DFT results

HSE06 run on CaTiN2 (space group I41/amd) finished: computed VBM–CBM gap = 0.4 eV
r²SCAN run on Zr₅Sn₃S (space group P6₃/mcm, hexagonal) finished: cell volume per atom = 21 Å^3/atom
G0W0 with the Bethe-Salpeter equation (from r2SCAN) run on Na₈Al₆Si₆O₂₅ (space group R3, rhombohedral) finished: computed optical band gap (G0W0-BSE) = 3.40 eV, lowest direct exciton energy (G0W0+BSE) = 3.40 eV, computed binding energy of the exciton associated with the optical gap = 1.28 eV
r²SCAN run on Y₃GaO₆ (space group Cmc2₁, orthorhombic) finished: bulk elastic modulus = 150 GPa
the RPA on a reaction (on r2SCAN's orbitals) run on Sc₃Ni₃Ga (space group Cmcm, orthorhombic) finished: RPA energy release (−ΔE) for the H₂ uptake reaction = 1.91 eV per molecule
PBEsol+DMFT at 600 K with a fixed double counting run on Fe₉Co₇ (space group Pm-3m, cubic) finished: magnetic-ion character at the poorer band edge in DMFT, set to 0 if gapless or if a wide band determines the gap = 0.00 %, average long-lived magnetic moment of the Fe atoms from DMFT = 2.27 Bohr magnetons
PBEsol+DMFT at 600 K with a fixed double counting run on FeCoSi₂ (space group P2₁, monoclinic) finished: magnetic-ion character at the poorer band edge in DMFT, set to 0 if gapless or if a wide band determines the gap = 0.00 %, average long-lived magnetic moment of the Fe atoms from DMFT = 0.42 Bohr magnetons
the study of doping limits (r2SCAN+rVV10, against HSE06's band edges) run on RhPS (space group P213) finished: p-type pinning level E_pin − E_VBM = 0.11 eV, upper limit of the Fermi level under n-type doping, measured down from the CBM = -0.24 eV